Compound, Symmetry, Functional, Volume [Å³/atom]
trigonal Hg2ZnTe3, P3m1, PBE+D3(BJ), 32.6